Calculated properties

When K2CuIrH6 (P-3m1, #164) is calculated with DD-r²SCANH, the theoretical lowest direct bandgap is 4.518 eV. When Ga3AlSbAs3 (Pmm2, #25) is calculated with GW (G₀W₀@HSE06), the theoretical lowest direct bandgap is 1.421 eV. When LiAgAl2Se4 (I-42m, #121) (+5.4% [110]/[001] shear strain) is calculated with AM05, the theoretical lowest direct bandgap is 1.571 eV. We ran DFT-HSE06 on ZnIn2GeO6 (R-3, #148) and found that its theoretical lowest direct bandgap is 3.127 eV. When SnTiS2Se2 (P3m1) (at 8 GPa) is calculated with TPSSh (remark: doubtful: the gap is so narrow that the bands may be crossed or inverted), the theoretical lowest direct bandgap is 0.398 eV. When zinc(II) selenide (+0.5% uniaxial deformation along [110]) is calculated with HSE12s, the theoretical lowest direct bandgap is 2.604 eV. When unstrained ZnSe (F-43m) is measured, the band gap is 2.58 eV (298 K). We ran SOGGA11 on lutetium orthotantalate (C2/m, #12) and found that its theoretical lowest direct bandgap is 4.396 eV. When methane (C2/c, #15) (pressure: 2 GPa) is calculated with HSE06+D3, the theoretical lowest direct bandgap is 9.546 eV. We ran DFT-HSE06 on Y3Sc2InN6 (C2/m) (+1.2% uniaxial strain along [010]) and found that its theoretical lowest direct bandgap is 1.710 eV. We ran DFT-HSE06 on Ba2Cu2STeSe (Cm, #8) and found that its theoretical lowest direct bandgap is 1.883 eV. We ran DFT-HSE06 on CsK2Cl3 (P-3m1, #164) and found that its theoretical lowest direct bandgap is 6.230 eV. We ran DD-PBE0 on InGa2Al3As6 (Pmm2) and found that its theoretical lowest direct bandgap is 1.376 eV. When B2AsSb (R3m, #160) (+3% uniaxial deformation along [1-100]) is calculated with DFT-PBEsol, the theoretical lowest direct bandgap is 0.950 eV. When AlB4N5 (I-4m2) (-1.5% biaxial strain in the (001) plane) is calculated with M06-2X, the theoretical lowest direct bandgap is 8.272 eV. We ran DFT-HSE06 on AgCuAl2Te4 (I-42m, #121) and found that its theoretical lowest direct bandgap is 1.474 eV and its directionally averaged hole effective mass (harmonic mean) is 0.296 m_0. We ran GLLB-SC on SiGe (P21) and found that its theoretical lowest direct bandgap is 1.437 eV.